| Compound | Symmetry | Theory | Result |
|---|---|---|---|
| Fe3VSeS3 | Cc | r²SCAN+D4 | computed minimum direct band gap 0.37 eV |
| Fr₂ScInCl₆ | #225 | HSEsol | net magnetic moment μ 0.00 μ_B/atom |
| Ni₃CuAl₃Si₅ | #160 | r²SCAN | bulk modulus K 147 GPa |
| LaScHfO₅ | #12 | r²SCAN | computed band gap 4.11 eV |
| VCu₃P₂ | #4 | r²SCAN+rVV10 | atomic volume 12.7 Å3/atom |
| MgFeGa | #15 | r²SCAN | atomic volume 15.3 Å3/atom |
| YNiTiS₅ | #55 | r²SCAN+rVV10 | atomic volume 19.2 Å3/atom |
| Cu2TiO4 | P-1 | r²SCAN | maximum local magnetic moment 0.58 Bohr magnetons; magnetization 0.00 T; FM stabilisation energy against the most favourable competing order -78 meV per magnetic atom |
| AgAu2BiO | P4/nmm | r²SCAN+rVV10 | net magnetic moment μ 0.00 μ_B/atom |
| GaZr₃N₅ | #14 | r²SCAN | atomic volume 13.3 Å3/atom |
| Sr₃VSb₃ | #62 | r²SCAN | formation energy -0.95 eV atom⁻¹ |
| Cu₃FeO₃ | #38 | r²SCAN+U | formation energy -0.82 eV atom⁻¹ |